First-principles data

Crystal  System  Theory  Remark  Mean bulk-based ionization potential (IP) of the top and bottom surfaces [eV]
a free-standing (001) film of 6 cation layers cut from tetragonal (P42/nmc) HfO2  indexed on a 3.6 × 3.6 × 5.2 Å cell, with 1 × (O replaced by NH) on each face per 25 Å² cell  one-shot HSE06 on r2SCAN+rVV10 orbitals and geometries  this method missed its lab check; it may have no barrier to the lower form; sensitive to the arrangement of H; only metastable; the k-mesh can miss a band edge  8.00